First-principles data

α-NiMoO₄ (space group C2/m, #12), Nb substitutional on Mo (site 2 of 2), 25% Nb substitution | MS1 | total magnetization of the cell: 7 μB | maximum spin magnetic moment on a single atom: 1.655 μB
YSc₂In₃N₆ (space group P4/mmm, #123), neutral Sc vacancy, 48-atom simulation cell, with respect to the elemental phases | r2SCAN | defect formation enthalpy ΔH_f: 8.9 eV
BaO, (10-10)-oriented film, approximately 8 Å thick, with Ca on the outermost Ba sites | HSE06 | conduction band minimum below the vacuum level: 1.7 eV
Ga₇AlAs₇Sb (space group R3m, #160), neutral Al self-interstitial, 48-atom simulation cell, with respect to the elemental phases | HSE06 (remark: doubtful: it includes the strain energy of another functional's geometry) | defect formation enthalpy ΔH_f: 2.6 eV